Simulation summary

## cubic AlZnPtRu in #216
PET-MAD-S 1.6 (machine-learned potential) results
Voigt–Reuss–Hill shear modulus: 103.3 GPa
Hill Young's modulus EH: 263.1 GPa
elastic stiffness c11: 317.4 GPa
elastic stiffness c12: 131.2 GPa
elastic stiffness c44: 110.8 GPa
VRH Poisson's ratio: 0.273